When KBe2MoF8 [R-3] is calculated with r²SCAN+U, the quadrupole coupling size (Be) is 0.585 MHz, the highest NQR line (Be) is 0.293 MHz, the field gradient Vzz (Mo) is -1.54 ×10²¹ V/m², the field gradient's asymmetry (Mo) is 0.00, the quadrupole coupling size (Mo) is 0.817 MHz and the highest NQR line (Mo) is 0.245 MHz.

We ran r²SCAN+U+rVV10 on In2VCl2F2 [C2/m, No. 12] and found that its quadrupole coupling size (V) is 2.79 MHz, its highest NQR line (V) is 0.598 MHz, its field gradient Vzz (Cl) is -2.52 ×10²¹ V/m², its field gradient's asymmetry (Cl) is 0.10, its quadrupole coupling size (Cl) is 4.98 MHz and its highest NQR line (Cl) is 2.50 MHz.

When Cs2Li3GaSe4 [Ibam, No. 72] is calculated with r²SCAN+rVV10, the quadrupole coupling size (Ga) is 3.36 MHz, the highest NQR line (Ga) is 1.71 MHz, the field gradient Vzz (Se) is 21.2 ×10²¹ V/m² and the field gradient's asymmetry (Se) is 0.07.

When Pb2LaAgS4 [Cmcm, No. 63] is calculated with r²SCAN+rVV10, the quadrupole coupling size (La) is 67.5 MHz and the highest NQR line (La) is 14.3 MHz.